DFT-HSE06 predicts that vanadium (V, which isn't a vacancy) on Nb's site in ferroelectric LiNbO3 (R3c) (remark: this method missed its lab check on levels) has a zero-phonon transition energy for hole capture by the q = -1 defect of 3.18 eV, a relaxation energy E_rel (hole capture, initial charge -1) of 1.39 eV, an average vibrational quantum for hole capture by a center of charge -1 of 76 meV, a lower bound on the HR factor for hole capture at charge -1 of 18.3, a classical activation energy for non-radiative capture of a hole by the defect with charge -1 of 0.57 eV and a peak photon energy emitted if hole capture by the -1 charge state is radiative of 1.79 eV.